monoclinic Rb4H4TeS3 (Cm)
functional: r2SCAN meta-GGA
formation enthalpy: -0.71 eV atom⁻¹